DFT results

At the r²SCAN+rVV10 level, the reaction H(surface) + 1/2 F2(g) → F(surface) + 1/2 H2(g) on germanium (100)-(2×1) with a single hydrogen on each dimer atom, after 1.6 H per nm² are replaced by fluorine (1.28 nm² cell) (remark: this method missed its lab check on metals) shows a mean reaction energy (from zero up to this coverage) of -3.20 eV.

At the rev-vdW-DF2//r²SCAN+rVV10 level, the reaction HF(g) → HF(surface, split or whole) on HF/Si(111)-(2×2) (adatoms plus rest atoms) at 3.9 HF nm⁻², from the clean surface (1.53 nm² cell) (remark: r2SCAN+rVV10 missed its lab check on metals; a rebuilt layer, which a real surface needn't reach) shows a mean reaction energy (from zero up to this coverage) of -2.62 eV and a mean reaction energy (from 2.0 per nm² up to this coverage) of -2.34 eV.

At the (RPA+rSE)@PBEsol//r²SCAN+rVV10 level, the reaction HF(g) → HF(surface, split or whole) on α-Al<sub>2</sub>O<sub>3</sub>(1-102) following HF adsorption on the bare surface to θ = 8.2 nm⁻² (1.22 nm² cell) (remark: not checked against measurements) shows a mean reaction energy (from zero up to this coverage) of -2.17 eV.